Simulation summary

At the optB86b-vdW level, a bilayer of GaSe-type GaInTe2 (Te-Ga-In-Te from the bottom) midway between AbbA BaaB and AbbA CbbC stacking (atomic planes listed from the bottom, A/B/C for anions and a/b/c for cations) (remark: not checked against measurements; sensitive to the choice of valence shells) shows an E − E(AbbA BaaB) of 19.51 meV per unit cell and a d_int (distance between the layers' facing atomic planes) of 3.469 Å.

At the DFT (LDA) level, an antiparallel bilayer of GaSe-type AlSe in AbbA CbbC stacking (sites lettered from the bottom, anions in capitals) (remark: not checked against measurements) shows an E − E(AbbA BaaB) of 3.75 meV per unit cell, a d_int (distance between the layers' facing atomic planes) of 3.169 Å, a rigid-layer shear mode frequency of 14.6 cm⁻¹ and an interlayer breathing mode frequency in the rigid-layer approximation of 27.5 cm⁻¹.

According to HSE06-D3(BJ) on r2SCAN+rVV10 geometries, a bilayer of GaSe-type GaInS2 (S-In-Ga-S from the bottom) on GaSe midway between AbbA BaaB and AbbA CbbC stacking (sites lettered from the bottom, anions in capitals, strained to a common lattice) (remark: not checked against measurements; sensitive to the layer spacing, which this method didn't relax) has an E − E(AbbA BaaB) of 19.54 meV per unit cell.

According to r2SCAN+rVV10, a bilayer of GaSe-type In2SeTe (Te-In-In-Se from the bottom) on GaSe-type In2SeTe (Se-In-In-Te from the bottom) midway between AbbA BaaB and AbbA CbbC stacking (atomic planes listed from the bottom, A/B/C for anions and a/b/c for cations) (remark: not checked against measurements) has an E − E(AbbA BaaB) of 22.52 meV per unit cell and a d_int (distance between the layers' facing atomic planes) of 3.579 Å.